* α-SnO (space group P4/nmm): MACE-MPA-0 (machine-learned potential) (remark: doubtful: it includes the strain energy of another functional's geometry) ΔE$_{f}$ -1.40 eV per atom [lab value: formation enthalpy -280.7 kJ/mol (298 K)]
* wurtz-stannite Li$_{2}$CdSnS$_{4}$: PBEsol ΔE$_{f}$ -0.88 eV per atom
* ZrSi2-type hafnium digermanide: r²SCAN+rVV10 (remark: doubtful: it includes the strain energy of another functional's geometry) ΔE$_{f}$ -0.50 eV per atom
* HfZrSnGeO$_{8}$ (space group No. 6): PBEsol ΔE$_{f}$ -2.63 eV per atom
* K$_{3}$ZnHg$_{2}$Sb$_{3}$ (space group No. 155): revPBE+D3(BJ) ΔE$_{f}$ -0.29 eV per atom
* Al$_{4}$N$_{3}$As (space group No. 38): TPSS (remark: doubtful: it includes the strain energy of another functional's geometry) ΔE$_{f}$ -0.84 eV per atom
* LuScPt$_{2}$Bi$_{2}$ (space group No. 160): PET-OMAD-S (machine-learned potential) ΔE$_{f}$ -0.95 eV per atom
* Li$_{3}$Ag$_{2}$F$_{5}$ (space group No. 71): PBE ΔE$_{f}$ -2.06 eV per atom
* Co$_{3}$Ag (space group No. 221): r²SCAN (remark: doubtful: it includes the strain energy of another functional's geometry) ΔE$_{f}$ 0.30 eV per atom
* gamma-molybdenum monocarbide (space group No. 187): PBE ΔE$_{f}$ -0.20 eV per atom [lab value: formation enthalpy -8.4 kJ/mol (simple hexagonal, 298 K)]
* LiTi$_{2}$O$_{4}$ spinel: r²SCAN (remark: doubtful: it includes the strain energy of another functional's geometry) ΔE$_{f}$ -3.15 eV per atom
* BaPbHfZrO$_{6}$ (space group No. 47): PBEsol ΔE$_{f}$ -3.01 eV per atom
* NbS$_{2}$ (niobium disulfide) (space group No. 194): PET-OMat-S (machine-learned potential) (remark: doubtful: it includes the strain energy of another functional's geometry) ΔE$_{f}$ -1.00 eV per atom [lab value: NbS2 (phase not stated): formation enthalpy -356 kJ/mol (298.15 K)]
* Sr$_{2}$HfTiO$_{6}$ (space group No. 87): MACE-MPA-0 (machine-learned potential) ΔE$_{f}$ -3.41 eV per atom
* CoRuNi$_{3}$Si$_{10}$ (space group No. 44): AM05 (remark: doubtful: it includes the strain energy of another functional's geometry) ΔE$_{f}$ -0.52 eV per atom
* Sc$_{2}$Ge$_{2}$S$_{5}$ (space group No. 164), ultrathin sheet, 1-layer: LAK (remark: doubtful: it includes the strain energy of another functional's geometry) ΔE$_{f}$ -1.18 eV per atom